In the lab, LiIO3 (P63) shows a static permittivity of 6.6 (for longitudinal-wave transducer element). According to DFT-PBEsol, LiIO3 in P63 has a static dielectric constant κ of 8.9.